First-principles data

## CH3O on Ir(211) with 1.6 preadsorbed MeCp ligands per nm², slab cell with a surface area of 1.82 nm²
RPBE//rev-vdW-DF2 results
remark: the same calculation in rev-vdW-DF2 missed its lab check on clean surfaces; the clean surface's cell may differ in width
adsorption energy difference from the bare surface (positive if weaker): 0.20 eV

## Mo(CH2CHCH2)Cp(CO)2 adsorbed on Mo(110) precovered with 4.6 O per nm², slab cell with a surface area of 1.75 nm²
r2SCAN+rVV10//rev-vdW-DF2 results
remark: the same calculation in rev-vdW-DF2 missed its lab check on clean surfaces; it may split as it lands
adsorption energy difference from the bare surface (positive if weaker): 0.34 eV

## Rh(hfac)(CO)2 adsorbed on Rh(211) precovered with 5.6 CO per nm², 1.78 nm² cell, hfac: hexafluoroacetylacetonate
RPBE//rev-vdW-DF2 results
remark: the same calculation in rev-vdW-DF2 missed its lab check on clean surfaces; it binds differently on the clean surface
adsorption energy difference from the bare surface (positive if weaker): 2.76 eV

## Al(CH3)3 on Cl/Ru(0001) at an Cl precoverage of 5.9 atoms/nm², slab cell with a surface area of 1.02 nm²
r2SCAN+rVV10//rev-vdW-DF2 results
remark: the same calculation in rev-vdW-DF2 missed its lab check on clean surfaces; an adsorbed state may be short-lived
adsorption energy difference from the bare surface (positive if weaker): 0.86 eV

## SiH2I adsorbed on the Si-terminated NbSi2(10-12) surface precovered with 13.7 Si atoms/nm², slab cell with a surface area of 1.53 nm²
rev-vdW-DF2 results
remark: this method missed its lab check on clean surfaces; a bond is so stretched that an adsorbate may be little more than its pieces; the layer has a lower arrangement that the search missed; the clean surface was searched harder than the layer
adsorption energy difference from the bare surface (positive if weaker): 0.45 eV